Calculated properties

Si$_{2}$Te$_{3}$ in R-3m / the RPA on formation and cohesion (on r2SCAN's orbitals) / RPA formation energy 0.07 eV/atom / RPA cohesive energy 3.04 eV/atom [measured: Si2Te3 (P-31c): formation enthalpy -18.6 kcal/mol, or -0.161 eV/atom (298 K)]
CuLiSb in F-43m / the RPA on formation and cohesion (on r2SCAN's orbitals) / RPA formation energy -0.33 eV/atom / RPA cohesive energy 2.81 eV/atom